Q: What does transition-state theory with Eckart tunneling on PBE0-D3(BJ)//ωB97X-D3(BJ) give for the gas-phase ligand exchange Rh(hfac)(CO)2 + SiH2I2 → RhI(CO)2 + SiH2IOC(CF3)(CHC(CF3)(O)) (hfac: hexafluoroacetylacetonate) (remark: not checked against measurements)?
A: The log10 of the bimolecular rate constant in cm³/(molecule·s) at 100 °C (high-pressure limit) is -25.9, the log10 of the bimolecular rate constant in cm³/(molecule·s) at 200 °C (high-pressure limit) is -23.9, the log10 of the bimolecular rate constant in cm³/(molecule·s) at 300 °C (high-pressure limit) is -22.5 and the log10 of the bimolecular rate constant in cm³/(molecule·s) at 400 °C (high-pressure limit) is -21.6.

Task: estimate the DFT (r2SCAN) result for Zr on Al's site next to interstitial N in wurtzite AlN (P63mc) (charge 0, Cs symmetry).
Answer: N–N bond length at the defect 1.481 Å and net integrated spin magnetization 0 μ_B

Task: estimate the DFT (r2SCAN) result for a P vacancy defect in GaP (net spin moment: 0 μB for charge -1, 1 μB for charge -2) (remark: one charge is never the lowest (negative U); such values missed their lab check).
Answer: emission FWHM at 0 K for hole capture in charge state -2 0.18 eV

Task: estimate the r2SCAN+rVV10//rev-vdW-DF2 result for SiH3Cl adsorbed on Ni/Si-terminated NiSi(111) precovered with 1.9 acac per nm² (1.54 nm² cell, acac: acetylacetonate) (remark: the same calculation in rev-vdW-DF2 missed its lab check on clean surfaces).
Answer: adsorption energy (negative values indicate binding) -0.49 eV

Q: What does harmonic transition-state theory on RPBE//rev-vdW-DF2 give for the reaction Rh(MeCp)(chd)* → Rh(cyclo[C(CH2)CHCHCHCH])(chd)* + H* on Rh(211) precovered with 1.7 (MeCp) per nm² (1.78 nm² cell, chd: 1,3-cyclohexadiene) (remark: the layer has a lower arrangement that the search missed; may be too fast, as any rise to the separated fragments isn't counted)?
A: The base-10 logarithm of the reaction probability per incident gas molecule at 300 °C, if not blocked by the layer is -14.5.

Task: estimate the DFT (r2SCAN) result for an As vacancy near the HfO2/Ga-terminated GaAs(001) interface (site 4.7 Å inside GaAs from interface 1, where the upper (001) face of GaAs, terminated by cations, meets HfO2, with 4 Ga nearest neighbours) (remark: one site in one model; not converged with the cell's size; the same calculation in HSE06 missed its lab check).
Answer: disproportionation energy U_eff for 2 D^q → D^(q+1) + D^(q−1), q = 0 0.00 eV

Task: estimate the r2SCAN+rVV10 result for the ligand transfer F* + Zn(CH3)2 → CH3* + ZnF(CH3), which hands CH3 to a top Al atom (originally bonded to 2 O and 2 F) on (0001) surface of fluorinated α-Al2O3, 10.2 F atoms/nm² (simulation cell with a 1.37 nm² cross-section parallel to the surface) (remark: the starting site has a lower form).
Answer: C-Al separation at the saddle point (bond formed in the reaction) 1.99 Å, Zn-F separation at the saddle point (bond formed in the reaction) 1.90 Å, interatomic Zn-C distance in the activated complex (bond cleaved by the reaction) 2.52 Å, interatomic F-Al distance in the activated complex (bond cleaved by the reaction) 1.79 Å and lower bound on the imaginary-mode wavenumber of the transition state 28 cm^-1

Q: What does LAK on r2SCAN geometries give for an O atom (bonded to 1 In, 1 Ga and 1 Zn; 2.99 Å from the defect) at an O vacancy holding one H (charge -1; as H on metal; the missing O was bonded to 1 Ga and 3 Zn; nearest metals Zn at 1.7 Å, Ga at 2.1 Å, Zn at 2.5 Å, Zn at 2.8 Å and In at 2.8 Å) in amorphous In-Ga-Zn oxide (In:Ga:Zn = 2:1:2) (remark: such values missed their lab check; a learned potential made the glass; it may ionize in a larger cell; metals trap two of the electrons, and in HSE06 such forms are almost never as stable as charge +1)?
A: The nuclear quadrupole coupling constant C_Q of ¹⁷O is 5.19 MHz.

Task: estimate the r2SCAN-D4/SMD//B3LYP-D4 result for OH⁻ attack on an Y(OH)F(H2O)-OY(OH)2(H2O) cluster representing Y2O3 with Y–O bond rupture in aqueous medium (explicit solvation by 3 extra waters, 1 molar etchant, hydrolytic mechanism) (remark: this method missed its lab check; the change with temperature is unreliable; the metal has fewer neighbors than in many solids, so may react far more easily than its film; the metal may hold too few waters; ωB97M-V's barriers on metals are below measured ones; forms with a further bridge, which can be much lower, were left out).
Answer: per-bond log10 TST rate (rate in s⁻¹) for 1 M etchant at T = 80 °C 7.9

Q: What does LAK on r2SCAN geometries give for an In atom (bonded to 6 O; 3.77 Å from the defect) at an O vacancy holding one H (charge -1; as H on metal; the missing O was bonded to 1 In and 3 Zn; nearest metals Zn at 1.7 Å, Zn at 1.9 Å, Zn at 2.0 Å, In at 2.4 Å and Zn at 3.6 Å) in amorphous In-Ga-Zn oxide (In:Ga:Zn = 1:1:4) (remark: such values missed their lab check, which had only other elements; a learned potential made the glass; it may ionize in a larger cell; metals trap two of the electrons, and in HSE06 such forms are almost never as stable as charge +1; includes a lasting rearrangement of the glass)?
A: The quadrupole coupling constant C_Q of ¹¹⁵In is 245 MHz.

Q: What does rev-vdW-DF2 give for an ordered monolayer of the alkyne C6H10 (R-C≡CH → RCC* + ½ H2, R = butyl) on adsorbate-free Pt(111) surface (remark: not checked against measurements; a small difference, which magnifies errors; at one density or more, includes a rearrangement of the surface)?
A: The ΔE_rxn per additional molecule for a coverage change from 3.75 to 4.28 nm⁻² (exothermic if negative) is -1.6 eV and the ΔE_rxn per additional molecule for a coverage change from 4.28 to 5.00 nm⁻² (exothermic if negative) is -1.2 eV.

Task: estimate the RPBE result for an ordered substitutional alloy with W occupying 1/16 of the Cu sites in Cu (Fm-3m) (neutral Im-3m Cu15W cell).
Answer: average lattice parameter a referred to the host unit cell 3.704 Å

Q: What does rev-vdW-DF2 give for the reaction RuCp2* → Ru(Cp)* + (Cp)* on Ru(10-15) precovered with 1.8 (Cp) per nm² (1.69 nm² of surface per periodic cell) (remark: this method missed its lab check on clean surfaces' barriers; it binds differently on the clean surface)?
A: The change in transition-state energy from the clean surface, with both energies relative to the gas is 0.92 eV.

Q: What does RPBE//rev-vdW-DF2 give for scission of Zr(CH3)Br3* into ZrBr3* and CH3* on Al-terminated ZrAl3 (110) in the D0₂₃ (ZrAl3-type) structure (remark: this method puts whole depositions too far uphill)?
A: The reaction energy at infinite separation of the adsorbed species is 0.21 eV.

Q: What does HSE06 ΔSCF on r2SCAN geometries give for a Zn atom (with a share of the trapped electrons; neighbours O at 2.01, 2.07 and 2.07 Å; nearest metal Ga at 2.40 Å; 1.41 Å from the defect) at an O vacancy with one H 3.6 Å away (charge -1; as H on metal; the missing O was bonded to 2 In and 1 Zn; the metals nearest to the vacant site are Zn at 1.4 Å, Ga at 1.5 Å, In at 2.4 Å, Zn at 2.9 Å and Zn at 3.5 Å) in a-InGaZnO4 (cooling rate 3 K/ps) (remark: not checked against measurements; a learned potential made the glass; metals trap two of the electrons, and in HSE06 such forms are almost never as stable as charge +1; without the cell's charged background, about 0.2 eV higher per unit of positive charge)?
A: The Zn 2p BE shift vs. mean Zn BE of the defect-free film is 0.03 eV.

Q: What does hybrid DFT (HSE06) give for As on Al's site near the interface of Al2O3 on cation-terminated In0.5Ga0.5As(001) (3.2 Å into the amorphous Al2O3 from interface 1, the upper cation-terminated (001) face of In0.5Ga0.5As against Al2O3, at a site bonded to 4 O) (remark: one site in one model; one charge is only metastable; not converged with the cell's size; this method missed its lab check)?
A: The Fermi level above the amorphous Al2O3 VBM at which charge states +1 and 0 have equal formation energy is 1.05 eV and the (+1/0) charge transition level below the CBM of amorphous Al2O3 is 4.39 eV.